Simulation summary

DFT-LDA predicts that Fe$_{4}$Co$_{3}$Pd [Im$\bar{3}$m] (+1.5% strain applied along the [111] axis) has a net magnetic moment of 2.02 μB per atom.
HSE predicts that Al$_{3}$PAs$_{2}$ [I$\bar{4}$m2] has a theoretical band gap of 2.14 eV.
r²SCAN predicts that a nanosheet of WMoS$_{2}$Se$_{2}$ has a theoretical band gap of 1.60 eV.
GFN1-xTB (tight binding) gives W$_{3}$NbS$_{8}$ [P$\bar{6}$m2] a volume of 16.9 Å³ per atom.